InPdSb (P4_2/mmc, tetragonal)
functional: r2SCAN meta-GGA
mean atomic volume: 22.8 A^3/atom

Na8GdGa6Ge5O24(CH4)(BH4) (P2)
functional: r2SCAN meta-GGA
mean atomic volume: 14.7 A^3/atom

Au3Ni (P4/mmm, tetragonal)
functional: r2SCAN meta-GGA
mean atomic volume: 15.7 A^3/atom

Al7Ir4Ru8Cs2Ge3Si2 (P4mm, tetragonal)
functional: r2SCAN+rVV10
mean atomic volume: 17.4 A^3/atom

AlIn3As4 (P-43m, cubic)
functional: HSE06 hybrid DFT
mean atomic volume: 26.9 A^3/atom

PbCdBr4 (P2/c)
functional: r2SCAN+rVV10
mean atomic volume: 32.1 A^3/atom

Nd3Sc2Ga3O12 (Ia-3d)
functional: r2SCAN meta-GGA
mean atomic volume: 12.9 A^3/atom

Pb2BF7 (P-1, triclinic)
functional: r2SCAN+rVV10
mean atomic volume: 13.9 A^3/atom

NbCrInO7 (R-3, rhombohedral)
functional: r2SCAN+rVV10
mean atomic volume: 13.3 A^3/atom

Ag7ZnMnGa7O8S8 (P1)
functional: r2SCAN meta-GGA
mean atomic volume: 17.7 A^3/atom

Al6MgSiP8 (Pm, monoclinic)
functional: r2SCAN meta-GGA
mean atomic volume: 20.7 A^3/atom

Rb2CaF4 (I4/mmm)
functional: r2SCAN meta-GGA
mean atomic volume: 19.6 A^3/atom